r²SCAN predicts that CaNiRhP2 (space group I4/mmm) has a volume of 15.0 Å^3/atom.
r2SCAN+U gives TlInTiF6 (space group Cm) a distance between the nearest titanium and fluorine atoms of 1.85 Å, a distance between the nearest indium and fluorine atoms of 2.50 Å and a distance between the nearest thallium and fluorine atoms of 2.81 Å.
r²SCAN gives La3IrGa3Ge2 (space group P-62m) a density of states at the Fermi energy of 0.30 per eV per atom.
r2SCAN+rVV10 shifted to the HSE06 gap predicts that C8H9BrOS (space group P-1) has a 589 nm refractive index along an indicatrix axis inclined at 16° to a of 1.74, a refractive index at 35° from [001] at a wavelength of 589 nm of 1.77 and a principal refractive index at 589 nm (37° from b) of 1.83.
r²SCAN predicts that Cu3Zn3Ga (space group Cmmm) has a density of states at the Fermi energy of 0.24 per eV per atom.
r²SCAN predicts that BaSbF7 (space group P-1) has a 5p-projected electron count per Ba site in the occupied bands of 5.9, an occupied Ba 5p band centre relative to the VBM of -9.03 eV, a 5s-projected electron count per Sb site in the occupied bands of 0.6, an occupied Sb 5s band centre relative to the VBM of -8.34 eV, a 5p-projected electron count per Sb site in the occupied bands of 0.8 and an occupied Sb 5p band centre relative to the VBM of -5.32 eV.
r2SCAN+rVV10 gives C4H11AuBIN2 (space group P-1) an electron effective mass m* of 1.20 m_0.
r2SCAN+rVV10 predicts that Ag3Bi3ZrSe8 (space group R-3m) has a 4p-projected electron count per Se site in the occupied bands of 4.7 and an occupied Se 4p band centre relative to the VBM of -3.02 eV.
r²SCAN predicts that Zr5Ni (space group P4/mmm) has a plasma energy of 3.79 eV, a root mean square (RMS) electron velocity on the Fermi surface of 3.45 ×10⁵ m/s, a ρ0 × λ of 12.9 ×10⁻¹⁶ Ω m², a ħω_p,min of 2.66 eV, a maximum Drude plasma frequency of 4.24 eV and a best-axis ρλ of 10.3 ×10⁻¹⁶ Ω m².
r²SCAN gives CaAg3In2 (space group P63/mmc) a Vzz(Ca) of -0.19 ×10²¹ V/m², a calcium electric field gradient (EFG) asymmetry parameter of 0.00, a magnitude of the Ca quadrupole coupling constant of 0.183 MHz, a position of the highest-frequency peak in the calcium NQR spectrum of 0.039 MHz, a Vzz(In) of 9.24 ×10²¹ V/m² and an indium electric field gradient (EFG) asymmetry parameter of 0.00.
r²SCAN gives Ni4AgIn (space group F-43m) (remark: metallic, and in good metals electrons carry most of the heat) a Pugh's ductility index (B/G) of 2.83, a longitudinal acoustic velocity of 4.94 km s⁻¹, a shear sound velocity of 2.42 km s⁻¹, a Debye sound velocity vD of 2.72 km s⁻¹, a Debye temperature θD of 344 K and a κ_min of 0.98 W m⁻¹ K⁻¹.
r²SCAN predicts that Ca2Ni2In (space group Immm) has a L* of 79, a redness (a*) of 5, a yellowness (b*) of 1 and a C* (CIELAB color) of 5.